Simulation summary

## Ti2CrFeSi2O10 (C2)
r2SCAN+U results
maximal altermagnetic spin-splitting energy: 0.45 eV
average altermagnetic (AM) splitting of opposite-spin bands: 0.174 eV
energy of the lowest non-altermagnetic order relative to the lowest altermagnetic order: 0.9 meV per magnetic atom

## Y2Mn2Cm2O5Te2F2 (C2)
r²SCAN results
maximal altermagnetic spin-splitting energy: 0.31 eV
average altermagnetic (AM) splitting of opposite-spin bands: 0.065 eV
energy of the lowest non-altermagnetic order relative to the lowest altermagnetic order: 2.1 meV per magnetic atom